## clean Mo(110), surface Mo atom (bonded to 10 Mo, and to O of the adsorbate; 0.2 Å above the adsorbate-free surface's top heavy atom; one of 3 alike) beside intact adsorbed Hf(OMe)4, θ = 0.89 nm⁻²
RPBE ΔSCF on r²SCAN+rVV10 geometries results
remark: its lab check passed, but had no case like this
binding energy of the Mo 3d5/2 photoemission line (zero at the Fermi level, calibrated using one measured line): 227.95 eV
Mo 3d5/2 relative binding energy (substrate line set to zero): 0.05 eV